Calculated properties

With r2SCAN with hybrid band edges, we obtain for amorphous Ca0.6La0.4O1.2 on 4H-SiC (remark: a learned potential made the glass; this method failed a lab check: barrier for electrons) a ΔE_c (insulator relative to the semiconductor) of -0.536 eV.

With r2SCAN+rVV10 with HSE06 band edges, we obtain for InGaSb2(100) [zincblende (110)]/CaPdF6(01-12) a valence band discontinuity ΔE_v (positive if higher in the film) of 3.93 eV and a conduction band discontinuity ΔE_c (positive if higher in the film) of -0.39 eV.

With a dielectric-dependent hybrid + spin-orbit coupling, we obtain for the junction between β-Al1.5In0.5O3 and β-Al0.75In0.5Ga0.75O3 (substrate: β-Al0.75In0.5Ga0.75O3(010)) a conduction band discontinuity ΔE_c (positive if higher in the second layer) of -0.788 eV, a calculated band gap E_g of the first layer of 5.982 eV and a calculated band gap E_g of the second layer of 4.952 eV.

With r2SCAN+rVV10, we obtain for ZnSe (F-43m, no. 216) a calculated SOC-corrected band gap of 1.75 eV. Experimentally, it has a band gap of 2.7 eV (zincblende, 298 K).